Calculated properties

## MgV5O12 (P1)
r²SCAN+U results
formation enthalpy: -2.5 eV/atom